DFT results

crystal & symmetry & case & functional & result & experiment \\
\hline
tetragonal RbBaTeF & P4/nmm, #129 & - & r2SCAN & atomic volume 32.5 Å3/atom & - \\
cubic Mn3Ga & Fm-3m, #225 & +1% biaxial strain in the (111) plane & r²SCAN-L & density of states within about 0.2 eV of the Fermi energy 0.651 states/eV per atom; average band velocity magnitude at E_F 2.183 10⁵ m/s; maximum spin magnetic moment on a single atom 3.126 μB & unstrained Mn3Ga (D0_22, I4/mmm): ordered moment = 3.29 μB (for Mn, 2b site, total magnitude, tilted 21 deg from c-axis, neutron diffraction) \\
trigonal ordered Ga0.5Al0.5Se0.875S0.125 & P3m1, #156 & at 4.5 GPa & HSE06+D3 & unit-cell parameter a 3.641 Å; length of lattice vector c 30.59 Å; density 4.595 g cm⁻³; ⟨d_NN⟩ 2.396 Å; shortest center-to-vertex distance in the Se coordination polyhedron 2.397 Å; longest Se bond length in the first coordination shell 2.416 Å & - \\
tetragonal Pu2SOF2 & P-4m2, #115 & P-4m2 order with 67% unlike pairs & r2SCAN & atomic volume 17.6 Å3/atom & - \\